First-principles data

Formula & Space group & Method & Result \\
\hline
Mg₅Si₂Sn₂ & Cmce, orthorhombic & r2SCAN & calculated band gap including spin-orbit coupling 0.00 eV \\
CaLa₂Se₃ & Immm, orthorhombic & r2SCAN+rVV10 & bare plasma frequency ω_pl 4.13 eV; root-mean-square Fermi velocity 6.40 ×10⁵ m/s; figure of merit ρ_0λ 19.0 ×10⁻¹⁶ Ω m²; minimum plasma frequency 3.23 eV; maximum plasma energy ħω_p 4.63 eV; best-axis ρλ 16.1 ×10⁻¹⁶ Ω m² \\
Cl₄I₂K₂Re & I4/mmm, tetragonal & r2SCAN+rVV10 & effective hole mass parallel to the ab plane 1.6 m0 \\
Ag₂Al₅Sr & Immm, orthorhombic & r2SCAN & g(E_F) 0.26 per eV per atom \\
PdSiSr₂ & Amm2, orthorhombic & r2SCAN & electric field gradient V_zz at Pd -15.5 ×10²¹ V/m²; palladium electric field gradient (EFG) asymmetry parameter 0.03; magnitude of C_Q(Pd) 248 MHz; highest-frequency Pd NQR line 74.4 MHz; electric field gradient V_zz at Si 1.44 ×10²¹ V/m²; silicon electric field gradient (EFG) asymmetry parameter 0.72 \\
IrPSe & Pbca & r2SCAN & shortest Ir–P distance 2.32 Å; shortest P–Se distance 2.34 Å \\
ordered Sc₂Mg₀.₅Zn₀.₅Ir & R-3m, rhombohedral & r2SCAN & g(E_F) 0.60 per eV per atom \\
ClCs₆Ho₂₁S₃₄ & C2/m, monoclinic & r2SCAN+rVV10 & bulk modulus divided by modulus of rigidity 1.72; longitudinal sound velocity v_L 4.04 km s⁻¹; transverse speed of sound 2.31 km s⁻¹; average sound speed v_avg 2.57 km s⁻¹; Debye temperature 255 K; minimum phonon thermal conductivity 0.54 W/m·K \\